First-principles data

Crystal  Case  Functional  Remark  Reaction energy including product desorption, relative to the separated reactants [eV]
amorphous HfO2 with 6.7 OH per nm²  reaction [C4H10O3Si]H* + HfCl4 → [C4H10O3Si]HfCl3* + HCl at a full inhibitor layer of butyltrihydroxysilane (bound by Si(nBu)(OH)3 + OH* → SiC4H11O3* + H2O; 4.2 per nm²), less one molecule per cell,, 1.19 nm² cell  HSE06-D3(BJ)//r2SCAN+rVV10  not checked against measurements; one patch of a glass that a learned potential made; the reference layer relaxed to a lower form  -0.26